Crystal; Case; Functional; Remark; Result
Cu(100) whose terrace holds 1.0 Br atoms per nm²; etch step *CuBr + *Br → CuBr2(g) (the Cu is an adatom, and takes Br from the terrace), 1.01 nm² cell; RPBE//r²SCAN+rVV10; not checked against measurements; surface reaction energy before product desorption 0.10 eV
bare CoSi2(111), ending in a Si-Co-Si trilayer; C atom (bonded to O and Co, and to Co of the surface) of intact adsorbed CoCp(CO)2, coverage 0.91 per nm²; r²SCAN ΔSCF on r²SCAN+rVV10 geometries; "its lab check passed, but had no case like this; partly dissociated, with a bond stretched by over 18%"; binding energy of the C 1s photoemission line (zero at the Fermi level, calibrated using one measured line) 285.75 eV
Hf_Co in CoSi(100) (Co/Si-terminated, site depth 0.1 Å); -; r²SCAN+rVV10 on rescaled rev-vdW-DF2 geometries; "the same calculation in rev-vdW-DF2 missed its lab check on pure metals; the slab may have a lower magnetic state"; energy of segregation from the corresponding site 4.3 Å deep to this site (negative if favorable) -2.34 eV
bare α-Al₂O₃ (0001) substrate; "surface Al atom (bonded to 6 O; 0.6 Å below the adsorbate-free surface's top heavy atom) beside intact adsorbed AlEt3, coverage 0.73 per nm²"; r²SCAN ΔSCF on r²SCAN+rVV10 geometries; "its lab check passed, but had no case like this; its calibration, in a metal, may not carry over; at best metastable, as a reacted form is lower"; Al 2p3/2 XPS binding energy referred to the vacuum level of the surface before adsorption and calibrated to a single measured peak 78.70 eV